We ran PBEsol ΔSCF on r2SCAN+rVV10 geometries on an O atom (in C2CoNO3; bonded to N) of reacted Co(CO)3(NO) (split into C2CoNO3 (on Co and Si) and CO (on Co)) on clean CoSi2(111) surface with Si–Co–Si trilayer termination (surface coverage 0.91 nm⁻²) (remark: its lab check passed, but had no case like this; other products may be lower) and found that its O 1s binding energy (referenced to the Fermi level, calibrated to one measured line) is 532.82 eV. When Si-terminated C54-TiSi2(111) with one Ti atom 1.0 Å below the surface replaced by Al (lattice parameters a < b < c) is calculated with rev-vdW-DF2 (remark: the clean surface is partly reconstructed), the vertical position of Al above the clean surface's outermost atoms is -0.96 Å, the off-center displacement of Al is 0.25 Å, the r(Al–nearest Si) is 2.52 Å, the r(Al–nearest Ti) is 2.93 Å, the Bader charge on Al is 1.59 e and the largest host-lattice atomic displacement u_max is 0.35 Å.